Computed values

- Al$_{2}$AuCu (Pmm2): r2SCAN abs(C$_{Q}$) for Au 195 MHz, highest nuclear quadrupole resonance frequency of gold 101 MHz
- gamma-CuI (F-43m), on the r2SCAN+rVV10 structure: G0W0@r²SCAN, plus r²SCAN's shift by spin-orbit coupling computed E$_{g}$^dir 2.82 eV; vs measured: band gap 3.1 eV (γ, direct)